Calculated properties

At the hybrid DFT (HSE06) level, KYO2 (space group P63/mmc, hexagonal) shows a theoretical VBM–CBM gap of 5.71 eV.
According to DFT (PBEsol), BaGe3 (space group Pm-3m, cubic) (wavelength: 800, thickness: 10) has a lowest principal plasma energy of 4.76 eV, a spectral reflectance at 800 nm of 79 %, a localised surface plasmon Q factor (−ε1/ε2) for 800 nm light of 0.78, a lightness index L* of 91, an a* (redness/greenness) of 0.00 and a CIELAB b* of 0.00.
At the r2SCAN+D4 level, Th(CN2)2 (space group I4/mmm, tetragonal) (remark: without LO-TO splitting) shows an ω_max(Γ) of 2102 cm⁻¹.
At the DFT (r2SCAN) level, LiSn2 (space group I41/amd, tetragonal) shows a solar absorptance of a flat surface of 21 %, a localised surface plasmon Q factor (−ε1/ε2) for 250 nm light of 1.80, a spectral reflectance at 250 nm of 71 % and a light transmittance τv of a layer of thickness 10 nm under daylight illumination of 17 %.
According to DFT (PBEsol), HfHg (space group P4/mmm) has a theoretical VBM–CBM gap of 0.00 eV.
According to a calculation of effective masses (r2SCAN on HSE06's structure, without spin-orbit coupling), YHfTaO6 (space group P21/c, monoclinic) has an average hole effective mass (r2SCAN) of 5.24 m0, an electron density-of-states effective mass of 9.07 m0, an effective electron mass mn* in the direction of lowest mass of 4.44 m0, an effective electron mass mn* in the direction of largest mass of 11.88 m0, a splitting between the lowest and next conduction bands at the conduction band minimum of 0.18 eV and a hole DOS mass of 7.70 m0.
Experiment gives MnI2 (P-3m1) a formation enthalpy of -59.3 kcal/mol (298 K). At the r2SCAN+rVV10 level, MnI2 (space group P-3m1, trigonal) shows a formation energy per atom of -0.81 eV/atom.
At the r2SCAN+rVV10 with independent particles and r2SCAN+rVV10's gap level, BiSeI (space group Pnma, orthorhombic) shows an ion-clamped dielectric constant within the independent-particle approximation (IPA) of 10.59 and a spread of the absorption onset energy E_onset between polarisations of 0.29 eV.
According to r2SCAN+D4, AgBiSeBr2 (space group Cmcm, orthorhombic) has a V/N of 27.3 Å³/atom.
At the DFT (r2SCAN) level, K2NaLi(SO4)2 (space group P3, trigonal) (remark: without LO-TO splitting) shows an ω_max(Γ) of 1214 cm⁻¹.
At the DFT (r2SCAN) level, Li6ScAl2 (space group P-3m1, trigonal) shows a magnetization M of 0.00 μB/atom.
According to DFT (r2SCAN), LaAgTi2O6 (space group R3) has a V/N of 11.7 Å³/atom.